Formula  Space group  Case  Theory  Remark  Result
TiSi  Cmmm  +3% biaxial strain in the (001) plane  LDA  -  lowest zone-center optical phonon frequency (negative if imaginary) 139.0 cm^-1
tetragonal ZrAl₂BaO₆  P4/mmm, No. 123  P = 5 GPa  HSE06@PBE  -  calculated energy gap 3.62 eV
monoclinic ReMoS₄  Pm, No. 6  uniaxial strain ε = -1% along [100]  PW91  -  D(E) averaged from about 0.2 eV below to about 0.2 eV above E_F 0.521 states/eV per atom
rhombohedral Ni₄Pt  R-3m, No. 166  -  EAM (force field)  -  lowest zone-center optical phonon frequency (negative if imaginary) 58.84 cm^-1
trigonal PtZrSe₄  P-3m1, No. 164  -  PBE+D3(BJ)  -  ρ_calc 7.495 g/cm³; mean NN distance 2.601 Å; cell length a 3.729 Å; c 11.08 Å; average Zr-site bond length (6 nearest neighbors) 2.688 Å
tetragonal Ni₆FeMn  P4/mmm, No. 123  biaxial ε_∥ = +1.6%, (001) plane  LDA  -  magnetic moment per atom 1.09 μB/atom
tetragonal SnZnO₂  P4mm, No. 99  -  PBE+D3(BJ)  doubtful  orientationally averaged effective hole mass (harmonic average) 1.099 m0
orthorhombic indium oxyfluoride  Fddd, No. 70  -  r²SCAN+D3(BJ)-ATM  -  formation enthalpy -2.33 eV per atom
tetragonal GaSbP₂  P-4m2, No. 115  P = 1.5 GPa  MACE-MPA-0 (machine-learned potential)  -  volume 24.0 Å^3/atom
tetragonal Al₂TiLaO₆  I-42m, No. 121  -  PBE  -  formation enthalpy -2.94 eV per atom
rhombohedral Al₂AgPd₄Li  R-3m, No. 166  -  PBEsol  -  formation enthalpy -0.66 eV per atom
orthorhombic NbTiO₄  Cmmm, No. 65  -  PBEsol  -  D(E) averaged from about 0.2 eV below to about 0.2 eV above E_F 0.564 states/eV per atom
tetragonal InPd₅As  P4/mmm, No. 123  biaxial ε_∥ = +2%, (001) plane  AM05  -  D(E) averaged from about 0.2 eV below to about 0.2 eV above E_F 0.215 states/eV per atom
orthorhombic ordered W₀.₇₅Mo₀.₂₅S₂  Imm2, No. 44  uniaxial strain ε = -1.5% along [100]  LDA  -  strain-induced change in total energy 3.068 meV atom⁻¹; uniaxial stress (tension positive) -3.916 GPa
trigonal Ga₂Tl₂Se₃Te  P3m1, No. 156  -  MACE-MPA-0+D3(BJ) (machine-learned potential)  -  elastic constant C44 5.79 GPa
monoclinic ordered Si₀.₅Ge₀.₁₂₅Sn₀.₃₇₅  Cm, No. 8  -  r2SCAN  -  minimum distance from Sn to its nearest neighbors 2.562 Å; first-shell Sn bond distance (max.) 2.713 Å